Simulation summary

HSE06 predicts that V_Sn-mediated Nb_Sn diffusion in rutile tin dioxide (P42/mnm, No. 136) (path: the lowest for long-range travel along one line, charge -3) (remark: not checked against measurements) has a lowest eigenvalue of the saddle-point elastic dipole tensor relative to the orientation-averaged ground state (positive for lattice expansion) of -9.8 eV, an intermediate principal value of the saddle-point elastic dipole tensor relative to the orientation-averaged ground state (positive = expansive) of -2.6 eV and a ΔP_max, largest principal elastic dipole of the transition state after subtracting the orientation-averaged ground-state dipole (positive for dilatation of the crystal) of 19.5 eV.

ωB97M-V/SMD//B3LYP-D4 gives the aqueous oxidation of the Ge-Ge bond of GeH3-GeH3 (a cluster model of germanium) by H2O2 (3 further explicit waters, etchant at 1 mol/L, one-step oxidation) (remark: this method missed its lab check; ωB97M-V's barriers for Ge and SiGe are far above those from measured etch rates) an implicit solvation contribution to the free energy barrier at 25 °C of 36.3 kJ/mol, a zero-point component ΔE_ZPE of the Gibbs activation energy at 25 °C of -0.1 kJ/mol and a thermal enthalpy component of the free energy barrier at 25 °C of 0.9 kJ/mol.

rev-vdW-DF2 gives the reaction Si3H8* → SiH3SiH2* + SiH3* on Ni/Si-terminated NiSi(111) precovered with 1.9 (EtCp) per nm² (1.54 nm² cell) (remark: this method missed its lab check on clean surfaces' barriers; the barrier may be too high, as the path starts above the reactants' lowest state; the saddle has no imaginary mode on a rigid slab; an earlier saddle may be higher; the clean surface's value is doubtful; the clean surface's cell may differ in width) a ΔETS relative to the clean surface (gas-phase reference for both) of 0.11 eV.

rev-vdW-DF2 predicts that the band of the Si-O stretch of OH bonded to Hf and Si (one mode per cell) at the reacting site before the step Hf-O-H* + SiMe3(NMe2) → Hf-O-SiMe3* + HNMe2 (earlier: HfCl4 binds at O-H and loses Cl as HCl, then H2O replaces the grafted group's Cl with OH, releasing HCl (three times)) on α-cristobalite SiO2(101) surface with 4.9 single silanol groups per nm² (computational cell 1.6 nm² in area) (remark: such values missed their lab check in r2SCAN+rVV10) has a ν̃_harm of 819 1/cm.